Computed values

Task: estimate the HISS result for HoTlSe2 (R-3m) (remark: doubtful).
Answer: computed band gap 1.64 eV